Calculated properties

| crystal | symmetry | case | method | remark | result |
|---|---|---|---|---|---|
| LiCuSn2 | P-3m1 | - | PBE | - | cell volume per atom 21.4 Å³/atom |
| In2AlGaP4 | Cm | - | MACE-MPA-0 (machine-learned potential) | - | formation energy from the elements -0.35 eV atom⁻¹ |
| Cs2PbSnBrCl5 | I4mm | - | PET-MAD-S 1.6 (machine-learned potential) | - | maximum zone-centre vibrational frequency of the computational cell 251.2 cm^-1 |
| Ge2Bi2Se2Te3 | Cm | - | GLLB-SC | doubtful: the k-points may have missed a band edge, or a crossing of bands | calculated energy gap 0.52 eV |
| ordered NaBr0.25Cl0.75 | Pm-3m | - | PBEsol | - | crystal density 2.517 g/cm3; average nearest-neighbor distance 2.842 Å; lattice constant a 5.683 Å; mean Cl–neighbor distance (6 nearest neighbors) 2.842 Å; mean Br–neighbor distance (6 nearest neighbors) 2.842 Å |
| TiN | - | (110) film, about 9 Å thick, with Ta for the outermost Ti | PBE | - | calculated energy gap 0.00 eV |
| DyMn2Si2 | I4/mmm | (100) face, thickness t = 3.9 Å | PBEsol | - | net spin moment 2.06 Bohr magnetons per atom |
| NbPt2Si3 | Pmc21 | Ge substituting for Si (next to 1 Nb, 5 Pt and 2 Si), 1 out of 12 | PET-OMat-S (machine-learned potential) | - | substitution energy E_sub 0.43 eV |